{"compound": "gas-phase reaction WO(OiPr)4 → WO(OiPr)3 + OiPr", "method": "ωB97M-V//PBE0-D3(BJ)", "remark": "not checked against measurements", "bond dissociation enthalpy at 298 K [kJ/mol]": 363.8, "Gibbs energy of reaction at 298 K and 1 bar [kJ/mol]": 300, "Gibbs energy of reaction at 500 K and 1 bar [kJ/mol]": 255, "Gibbs energy of reaction at 700 K and 1 bar [kJ/mol]": 210}
{"compound": "amorphous In-Ga-Zn-O (In:Ga:Zn = 2:2:1)", "system": "O atom (bonded to 3 In and 1 Ga at 1.89 to 2.32 Å), defect-free, quenched sample 7", "method": "LAK on r²SCAN geometries", "remark": "such values missed their lab check; a learned potential made the glass", "quadrupole coupling C_Q of ¹⁷O [MHz]": -2.75}
{"compound": "zinc-blende SiGe", "space_group": "F-43m", "system": "interstitial Sb, an ordered alloy, in the lowest form on its migration path", "method": "DFT (PBEsol)", "remark": "a rival form or path lies close; not checked against measurements", "relaxation volume (charge -1, Fermi level at the valence band top) [Å³]": 24.0, "relaxation volume (charge -1, Fermi level at the conduction band bottom) [Å³]": 27.1}
{"compound": "nitrogen substituting for oxygen in amorphous gallium zinc oxide with Ga:Zn = 5:1", "system": "at an O site originally bonded to Ga at 1.84 Å, Ga at 1.86 Å, Zn at 2.03 Å", "method": "HSE06 (relaxed in HSE06)", "remark": "a learned potential made the glass; not checked against measurements, and a related check on crystals missed; one site in one model", "reaction energy of filling the O vacancy (negative if favourable) (from ½N2, charge 0 when empty and -1 when filled, Fermi level at the conduction band minimum) [eV]": -0.72, "reaction energy of filling the O vacancy (negative if favourable) (from ½N2, charge +2 when empty and -1 when filled, Fermi level at the conduction band minimum) [eV]": -2.49}
{"compound": "β-Si3N4(0001) with 6.0 NH2/nm² and 6.0 NH/nm²", "system": "band of the rock of CH3 bonded to N (the 3rd highest in wavenumber of 4 such; one mode per cell) at the reacting site after the step N-H* + SiMe2(NMe2)2 → N-SiMe2(NMe2)* + HNMe2, 1.5 nm² cell", "method": "DFT (PBEsol)", "remark": "not checked against measurements; the product may have lower forms; rough, from few k-points", "infrared intensity (per cell, summed over both in-plane directions) [km/mol]": 0.2}
{"compound": "a free-standing (100) film of 6 cation layers cut from θ (C2/m) Al2O3", "system": "indexed on a 11.8 × 2.9 × 5.6 Å cell, 2×1 cell, with 2 × (O replaced by NH) on each face per 33 Å² cell", "method": "one-shot HSE06 on r²SCAN+rVV10 orbitals and geometries", "remark": "not checked against measurements", "surface energy (mean of both faces, relative to the crystal and free NH3 and H2O at 0 K) [J/m2]": 1.70, "energy relative to the bulk α (corundum, R-3c) phase and free NH3 and H2O at 0 K [meV per cation]": 332.4, "energy of the crystal that it was cut from relative to the bulk α (corundum, R-3c) phase [meV per cation]": 45.1, "energy change from the bare film (per O replaced by NH, taking up NH3 and giving off H2O, negative if favorable) [eV]": 1.036}
{"compound": "amorphous SiO2 with 4.1 OH per nm²", "system": "reaction O-H* + MoO2Cl2 → O-MoO2Cl* + HCl at a full inhibitor layer of benzotriazole (bound by benzotriazole + OH* → C6H4N3* + H2O; 2.1 per nm²), 1.45 nm² cell, gas at 10 Pa", "method": "transition-state theory on rev-vdW-DF2//r²SCAN+rVV10", "remark": "not checked against measurements; one patch of a glass that a learned potential made; the slab has a lower form; with estimated vibrations", "Arrhenius activation energy of the reaction from the adsorbed state (400 °C) [eV]": 1.32, "log10 of the rate constant of the reaction from the adsorbed state in s⁻¹ (400 °C)": 3.4, "log10 of the reverse rate constant in s⁻¹ (400 °C)": 10.2, "Arrhenius activation energy of desorption of the gaseous product (400 °C) [eV]": 0.38, "log10 of the rate constant of desorption of the gaseous product in s⁻¹ (400 °C)": 12.3, "log10 of the reaction probability per collision (400 °C)": -7.0}
{"compound": "CH3NCH2CH2N(ads) → CH2NCH2CH2N(ads) + H(ads) on NiAl(110) with mixed Al/Ni termination", "method": "RPBE//rev-vdW-DF2", "activation barrier from the adsorbed reactant [eV]": 1.12}
{"compound": "gaseous GeH3I", "system": "name: iodogermane", "method": "PBE0-D3(BJ)//ωB97X-D3(BJ)", "remark": "not checked against measurements", "adiabatic ionization energy [eV]": 9.26, "adiabatic electron affinity [eV]": 0.74}
{"compound": "bare TiN(100)", "system": "tetrakis(dimethylamido)hafnium adsorbed on a full inhibitor layer of ethanol (bound by EtOH → C2H5O* + ½ H2; 6.7 per nm²), less one molecule per cell,, 1.78 nm² cell, gas at 10 Pa", "method": "transition-state theory on r²SCAN+rVV10", "remark": "not checked against measurements; with estimated vibrations", "log10 of the equilibrium fractional coverage by the intact molecule, ignoring reactions (250 °C)": -9.0}
{"compound": "Ge dangling bond backed by two Si and one Ge near the interface of SiO2 on relaxed Si0.5Ge0.5(001)", "system": "0.9 Å into the Si0.5Ge0.5 from interface 1, total charge 0, reaction: Ge• + H2 → Ge-H + H", "method": "LC-ωPBE + transition-state theory with a kT/h prefactor", "remark": "one path at one site in one model; the released atom ends up bonded, not free; the same calculation in HSE06 missed its lab check", "log10 of the zero-point-corrected forward rate per second (at 125 °C)": -2.1, "log10 of the zero-point-corrected forward rate per second (at 400 °C)": 4.3, "log10 of the zero-point-corrected reverse rate per second (at 125 °C)": -0.5, "log10 of the zero-point-corrected reverse rate per second (at 400 °C)": 5.2}
{"compound": "adlayer of dmap on Ni/Si-terminated NiSi(010) (axes b < a < c)", "system": "1.16 nm² cell, dmap: 1-dimethylamino-2-propoxide", "method": "rev-vdW-DF2", "work function (3.5 per nm²) [eV]": 2.71, "mean Bader charge per adsorbate (3.5 per nm²) [e]": -0.83, "work function (4.3 per nm²) [eV]": 3.13, "mean Bader charge per adsorbate (4.3 per nm²) [e]": -0.81}
{"compound": "wz-CoO(0001) with 5.7 bridging OH nm⁻², as a model of the native oxide on cobalt", "system": "MoF6 adsorbed, 1.40 nm² cell", "method": "rev-vdW-DF2//r²SCAN+rVV10", "remark": "not checked against measurements; includes a rearrangement of the surface; this method nearly closes the oxide's gap", "molecular adsorption energy (negative if bound) [eV]": -2.64}
{"compound": "gas-phase ion-pair formation e⁻ + TaCl(NMe2) → Ta(NMe2)⁺ + Cl⁻ + e⁻", "method": "ωB97M-V//ωB97X-D3(BJ)", "remark": "not checked against measurements; a ground state's spin is unsure; spin-contaminated", "thermochemical threshold energy at 0 K [eV]": 8.14}
{"compound": "gas-phase dissociative ionization e⁻ + GeH2(iPr) → GeH(iPr) + H⁺ + 2 e⁻", "method": "CCSD(T)//ωB97X-D3(BJ)", "remark": "not checked against measurements", "thermochemical threshold energy at 0 K [eV]": 16.02}
{"compound": "bare Pt(111)", "system": "one impact of a neutral 4 eV Xe atom, incident at 45° from the normal, on a line that passes 1.37 Å from Pt at the top and 0.74 Å from Pt at the top, slab at 0 K, at the moment of the greatest force on the projectile", "method": "RPBE on r²SCAN geometries", "remark": "not checked against measurements; one trajectory, not a mean", "potential energy (relative to the slab at rest and the projectile far away) [eV]": 2.35}
{"compound": "rock-salt zirconium monoarsenide", "system": "r2SCAN structure", "method": "r²SCAN + SOC + Boltzmann transport with a constant mean free path", "remark": "the same calculation in r2SCAN missed its lab check; the lattice has imaginary phonons at 295 K in one or more functionals", "apparent carrier density from the size of the mean Hall coefficient at 295 K [×10²² cm⁻³]": 3.19, "Hall mobility at 295 K per nm of mean free path [cm²/(V s)]": 1.90}
{"compound": "AlAs (aluminum arsenide)", "system": "substitutional F on the As site, charge +2, F relaxed off the site", "method": "DFT (PBEsol)", "distance from F to Al (the 2 nearest Al among the neighbors of F and of its starting site) [Å]": 1.91, "stretching force constant between F and Al (the 2 nearest Al among the neighbors of F and of its starting site) [eV/Å²]": 2.5, "distance from F to Al (the 3rd to 4th nearest Al among the neighbors of F and of its starting site) [Å]": 3.67, "stretching force constant between F and Al (the 3rd to 4th nearest Al among the neighbors of F and of its starting site) [eV/Å²]": -0.2}
{"compound": "nonpolar orthorhombic Pbcn polymorph of HfO2 at an Ce cation fraction of 6.25%", "system": "stress-free, one quasi-random Hf30Ce2O64 cell", "method": "r²SCAN+rVV10", "effective coordination number of Ce": 5.8, "mean bond length of Ce [Å]": 2.229, "effective coordination number of Hf": 5.8, "mean bond length of Hf [Å]": 2.083, "effective coordination number of O": 2.9, "mean bond length of O [Å]": 2.088}
{"compound": "diamond cubic Si", "space_group": "Fd-3m", "system": "S on Si's site next to interstitial H, charge +1, C3v symmetry, atom: the defect's S, with 3 Si as neighbours", "method": "DFT (r2SCAN)", "single-atom (Einstein) wavenumber (stiffest axis, with all other atoms held) [cm-1]": 275, "single-atom (Einstein) wavenumber (middle axis, with all other atoms held) [cm-1]": 273, "single-atom (Einstein) wavenumber (softest axis, with all other atoms held) [cm-1]": 211}
{"compound": "stack of MoSe2, WSe2 and WSe2 (bottom to top) in AbA BcB CaC stacking", "system": "sites lettered from the bottom, anions in capitals, strained to a common lattice", "method": "rev-vdW-DF2", "remark": "not checked against measurements", "spacing between the facing atomic planes of layers 1 and 2 (from the bottom) [Å]": 3.170, "spacing between the facing atomic planes of layers 2 and 3 (from the bottom) [Å]": 3.184}
{"compound": "MoCl5 adsorbed on the bare (0001) facet of Ru", "system": "coverage 0.99 per nm², intact", "method": "vdW-DF2", "remark": "the same calculation in r2SCAN+rVV10 missed its lab check", "adsorption energy (negative if bound) [eV]": -3.75}
{"compound": "an O vacancy with added 2 H near the interface of amorphous Al2O3 on amorphous InGaZnO4", "system": "0.6 Å into the amorphous Al2O3 from interface 1", "method": "hybrid DFT (HSE06)", "remark": "one site in one model; a lower structure may be missing; the passivant doesn't stay bonded at the defect; not checked against measurements", "passivation reaction energy (negative if exothermic) exchanging atoms with H2 molecules (Fermi level at mid-gap of amorphous InGaZnO4) [eV]": -2.75}
{"compound": "cyclo[CH(O)CHCHCHCH] adsorbed on Ir(111)", "method": "optB88-vdW//rev-vdW-DF2", "remark": "the same calculation in rev-vdW-DF2 missed its lab check", "formation energy (against H2O(g), CH4(g) and H2(g)) [eV]": 4.60}